Na3Li2ReO6 (C2/m, #12) by r²SCAN → calculated density 4.88 g cm⁻³, ΔE vs. competing phases 11 meV per atom, E_coh 4.58 eV atom⁻¹
NiSi2P2 (P21/c, #14) by r2SCAN+rVV10 → calculated density 3.92 g cm⁻³, ΔE vs. competing phases 185 meV per atom, E_coh 4.48 eV atom⁻¹, electronic DOS g(EF) 0.28 per eV per atom
Y5IrTe4 (R-3m, #166) by r2SCAN+rVV10 → calculated density 6.78 g cm⁻³, ΔE vs. competing phases 88 meV per atom, E_coh 5.35 eV atom⁻¹, electronic DOS g(EF) 0.38 per eV per atom
Cu10ZnNiTe8 (P-4) by r²SCAN → calculated density 7.19 g cm⁻³, ΔE vs. competing phases 59 meV per atom, E_coh 3.25 eV atom⁻¹, electronic DOS g(EF) 0.67 per eV per atom
HgTe2O5 (Pbcn, #60) by r²SCAN → calculated density 6.36 g cm⁻³, ΔE vs. competing phases 50 meV per atom, E_coh 3.27 eV atom⁻¹
TaO2F (Cc, #9) by r²SCAN → calculated density 6.52 g cm⁻³, E_coh 6.87 eV atom⁻¹
BaBeS2 (I-42d) by r²SCAN → calculated density 3.97 g cm⁻³, ΔE vs. competing phases 133 meV per atom, E_coh 4.63 eV atom⁻¹
In3Sn4P3S4 (P1, #1) by r2SCAN+rVV10 → calculated density 4.95 g cm⁻³, ΔE vs. competing phases 34 meV per atom, E_coh 3.61 eV atom⁻¹
HTeO2F (P212121, #19) by r2SCAN+D4 → calculated density 4.74 g cm⁻³, ΔE vs. competing phases 25 meV per atom
Li2GeSeS2 (Cmc21, #36) by r2SCAN+rVV10 → calculated density 3.00 g cm⁻³, ΔE vs. competing phases -4 meV per atom, E_coh 3.68 eV atom⁻¹
Y2O2(C2O4) (C2/m, #12) by r²SCAN → calculated density 4.20 g cm⁻³, ΔE vs. competing phases 104 meV per atom, E_coh 6.65 eV atom⁻¹
ZrAl3C3 (P63/mmc) by r2SCAN+rVV10 → calculated density 4.25 g cm⁻³, ΔE vs. competing phases 25 meV per atom, E_coh 6.22 eV atom⁻¹, electronic DOS g(EF) 0.13 per eV per atom
RbCd(CO3)F (P-6m2) by r²SCAN → calculated density 4.50 g cm⁻³, ΔE vs. competing phases 43 meV per atom, E_coh 4.58 eV atom⁻¹
Cu2ZrCl6 (Cm) by r2SCAN+rVV10 → calculated density 3.47 g cm⁻³, ΔE vs. competing phases 18 meV per atom, E_coh 3.92 eV atom⁻¹
Pt2Pb (I4/mmm, #139) by r2SCAN+rVV10 → calculated density 16.27 g cm⁻³, E_coh 5.16 eV atom⁻¹, electronic DOS g(EF) 0.402 per eV per atom
KGaCl4 (Pnna, #52) by r²SCAN → calculated density 2.37 g cm⁻³, ΔE vs. competing phases -55 meV per atom, E_coh 3.22 eV atom⁻¹
Li4(BH4)Cl3 (Cmc21) by r²SCAN → calculated density 1.44 g cm⁻³, ΔE vs. competing phases 8 meV per atom, E_coh 3.36 eV atom⁻¹
PdBr2F (Immm, #71) by r2SCAN+rVV10 → calculated density 5.47 g cm⁻³, ΔE vs. competing phases 6 meV per atom, E_coh 2.80 eV atom⁻¹, electronic DOS g(EF) 0.35 per eV per atom
TeSeO4 (P42/m, #84) by r²SCAN → calculated density 4.75 g cm⁻³, ΔE vs. competing phases 26 meV per atom, E_coh 3.57 eV atom⁻¹; vs lab value: TeSeO4 (Cc): density = 4.927 g/cm³ (X-ray diffraction)
Pb3GeS4 (P-1) by r²SCAN → calculated density 6.62 g cm⁻³, ΔE vs. competing phases 44 meV per atom, E_coh 3.56 eV atom⁻¹
Cs2PtSb2 (Cmcm) by r2SCAN+rVV10 → calculated density 6.10 g cm⁻³, ΔE vs. competing phases -27 meV per atom, E_coh 3.26 eV atom⁻¹
Li2BiSeBr3 (P3m1, #156) by r2SCAN+D4 → calculated density 4.60 g cm⁻³, ΔE vs. competing phases 27 meV per atom
YSbSe (P4/nmm) by r²SCAN → calculated density 6.31 g cm⁻³, ΔE vs. competing phases -1 meV per atom, E_coh 4.60 eV atom⁻¹, electronic DOS g(EF) 0.08 per eV per atom
Mg4Rh3P (Im-3m, #229) by r²SCAN → calculated density 6.05 g cm⁻³, ΔE vs. competing phases 206 meV per atom, E_coh 3.73 eV atom⁻¹, electronic DOS g(EF) 0.64 per eV per atom